compound; space group; functional; result
NiAu2Zn3; P4/mmm; optB88-vdW; E_form -0.2 eV/atom
NbTi4Mo; P3m1; HSE06; density of electronic states g(E) within roughly 0.2 eV on either side of the Fermi level 0.933 states/eV per atom